First-principles data

r2SCAN meta-GGA gives Nb10CoRh [C2/m] an electronic DOS in a window of about ±0.4 eV centered on the Fermi energy of 0.889 states/eV per atom.
r2SCAN meta-GGA gives Pd$_{6}$ScSb [P4/mmm, tetragonal] an e-ph resistivity at 300 K (I ∥ ab) of 32.44 μΩ cm, a 300 K lattice-scattering resistivity along c of 41.45 μΩ cm, an electron-phonon coupling strength λ of 0.345 and an electron MFP at 300 K of 7.838 nm.
r2SCAN meta-GGA predicts that GaAsO4 [Cmmm] has a θ$_{D}$ from the mean sound velocity of 710.2 K.
optPBE-vdW predicts that BaAuNaTeSe [P2, monoclinic] has a formation energy of -1.2 eV/atom.